Simulation summary

When Sc2CAs (P6_3/mmc, #194) is calculated with DFT-HSE06, the calculated band-gap energy is 0.00 eV.
When Ca3CuAg2 (P4/mmm, #123) is calculated with DFT-HSE06, the formation energy from the elements is -0.18 eV/atom.
When monoclinic NiP2 is calculated with PET-OMAD-S (machine-learned potential) (remark: without LO-TO splitting), the highest Γ-point phonon frequency is 471 1/cm.
We ran r2SCAN+rVV10 on InScGe2O7 (C2, #5) and found that its harmonic mean of the directional hole effective masses is 1.517 mₑ.
We ran PET-OMAD-S (machine-learned potential) on PdPtSi (F-43m, #216) (remark: without LO-TO splitting) and found that its highest Γ-point phonon frequency is 326 1/cm.
When SrRuRhAs2 (I-4m2) is calculated with vdW-DF2, the V/N is 22.1 Å^3/atom.
We ran SCAN on Cd2ZnSe3 (Cc, #9) (remark: doubtful: it includes the strain energy of another functional's geometry) and found that its formation energy from the elements is -0.72 eV/atom.
When VFeSb (F-43m, #216) is calculated with DFT-PBEsol, the formation energy from the elements is -0.27 eV/atom.
We ran DFT-r2SCAN on NbCo5 (Cmmm, #65) and found that its near-Fermi-level density of states (DOS, window half-width ≈ 0.2 eV) is 0.654 states/eV per atom, its spin polarisation near the Fermi level is -59.81 % and its largest on-site spin moment is 1.762 μB.
We ran MACE-MPA-0 (machine-learned potential) on Mg3NiPd2 (P4/mmm) and found that its highest Γ-point phonon frequency of the simulation cell is 281.3 1/cm.
Experimentally, SrAl2O4 (P21) has a formation enthalpy of -2338.9 kJ/mol (298 K). We ran DFT-r2SCAN on SrAl2O4 (Fd-3m) and found that its formation energy from the elements is -3.00 eV/atom.
When YScTi (I4mm, #107) is calculated with MS-PBEl, the V/N is 25.1 Å^3/atom.
When Bi3InSe3Te3 (R3m) is calculated with PET-MAD-S 1.6+D3(BJ) (machine-learned potential) (remark: without LO-TO splitting), the highest Γ-point phonon frequency is 172 1/cm.
When WPt4Al3 (P4/mmm, #123) is calculated with r2SCAN+SOC, the formation energy from the elements is -0.73 eV/atom.
We ran SevenNet-0 (machine-learned potential) on Ba2GeSe4 (Ama2, #40) and found that its lowest zone-center optical phonon frequency (negative if imaginary) is 25.23 1/cm.
We ran DFT-PBEsol on ZrTa3Ge2 (Fmm2) (remark: without LO-TO splitting) and found that its highest Γ-point phonon frequency is 309 1/cm.
We ran DFT-r2SCAN on Ta3MoN4 (P-6m2, #187) and found that its ρ(300 K) is 32.7 μΩ cm.
When Cs2HfCl4Br2 (C2/m, #12) is calculated with PET-OMAD-S (machine-learned potential) (remark: without LO-TO splitting), the highest Γ-point phonon frequency is 302 1/cm.
When SrLaAgAl (F-43m, #216) is calculated with DFT-HSE06, the calculated band-gap energy is 0.00 eV.
When AlGaNP (P1, #1) (ε_[100] = +1.5%, uniaxial) is calculated with DFT-r2SCAN, the lowest zone-center optical phonon frequency (negative if imaginary) is 111.6 1/cm.
When Sr2AgIn3 (Cm) is calculated with DFT-r2SCAN, the near-Fermi-level density of states (DOS, window half-width ≈ 0.2 eV) is 0.477 states/eV per atom, the ħω_p (directional average) is 3.428 eV and the direction-averaged ρλ is 24.02 10⁻¹⁶ Ω m².
We ran SevenNet-0 (machine-learned potential) on MgCd2ZnSO3 (Pm) (+1.6% uniaxial strain along [010]) and found that its E(ε) − E(0) is 0.913 meV/atom and its uniaxial tensile stress (negative in compression) is 1.110 GPa.
We ran DFT-PBEsol on Ag3Sb (Pmmn) (+2.25% biaxial strain in the (010) plane, other dimensions held) (remark: without LO-TO splitting) and found that its highest Γ-point phonon frequency is 132 1/cm.
We ran DFT-PBEsol on TiZrMo2Si2 (I4mm, #107) (keeping the TiZrTa2Si2 lattice) and found that its near-Fermi-level density of states (DOS, window half-width ≈ 0.2 eV) is 0.635 states/eV per atom.